Simulation summary

[GGA-PBEsol] ordered Ga0.5Al0.5Sb (R3m), [1-100]–[11-20] shear strain: +2.25%: strain energy per atom = 1.486 meV per atom, shear stress component = 0.734 GPa
[MACE-MPA-0 (machine-learned potential)] CdZn3 (Pmm2), +0.8% uniaxial strain along [010]: strain energy per atom = 0.107 meV per atom, applied uniaxial stress (σ > 0 for tension) = 0.238 GPa
[SevenNet-l3i5 (machine-learned potential)] spinel CdIn2O4 (Fd-3m), +2.4% biaxial strain in the (001) plane, other dimensions held: strain energy per atom = 13.96 meV per atom, average in-plane stress (σ_xx + σ_yy)/2 (tensile > 0) = 6.087 GPa
[PET-OMat-S (machine-learned potential)] Fe1 Mn1 Se2 (P-3m1), -1.6% [0001] uniaxial strain: strain energy per atom = 1.952 meV per atom, applied uniaxial stress (σ > 0 for tension) = -2.421 GPa
[CHGNet 0.3.0+D3(BJ) (machine-learned potential)] cubic Li2S, +1% (001) biaxial strain: strain energy per atom = 0.518 meV per atom, average in-plane stress (σ_xx + σ_yy)/2 (tensile > 0) = 0.616 GPa
[PET-MAD-S 1.6 (machine-learned potential)] ordered In0.5Al0.5N (P3m1), under biaxial strain of +2% in the (10-10) plane, other dimensions fixed: strain energy per atom = 12.72 meV per atom, average in-plane stress (σ_xx + σ_yy)/2 (tensile > 0) = 7.585 GPa
[PBE+D3(BJ)] HfSSe (P3m1), -3.6% biaxial strain in the (0001) plane, other dimensions held: strain energy per atom = 33.52 meV per atom, average in-plane stress (σ_xx + σ_yy)/2 (tensile > 0) = -6.409 GPa
[PET-OMAD-S+D3(BJ) (machine-learned potential)] ordered Hf0.75Zr0.25O2 (C2/m), -1% (001) biaxial strain: strain energy per atom = 1.871 meV per atom, average in-plane stress (σ_xx + σ_yy)/2 (tensile > 0) = -2.706 GPa
[SevenNet-l3i5 (machine-learned potential)] F6 Fe2 Li1 Na1 (Amm2), -0.5% [100] uniaxial strain (remark: doubtful: it relaxed to a cell whose proportions differ from the given one's by over 8%): strain energy per atom = 0.067 meV per atom, applied uniaxial stress (σ > 0 for tension) = -0.365 GPa
[MACE-MPA-0 (machine-learned potential)] O2 Zr1 (Pca21), +1.2% [100] uniaxial strain: strain energy per atom = 1.368 meV per atom, applied uniaxial stress (σ > 0 for tension) = 3.029 GPa
[MACE-MPA-0 (machine-learned potential)] Ag3 Cu3 Sn2 (P-6m2), -2.4% [1-100] uniaxial strain: strain energy per atom = 1.648 meV per atom, applied uniaxial stress (σ > 0 for tension) = -1.319 GPa
[PET-MAD-S 1.6 (machine-learned potential)] ordered Ge0.9Si0.1 (R3m), +3% (10-10) biaxial strain: strain energy per atom = 16.15 meV per atom, average in-plane stress (σ_xx + σ_yy)/2 (tensile > 0) = 3.647 GPa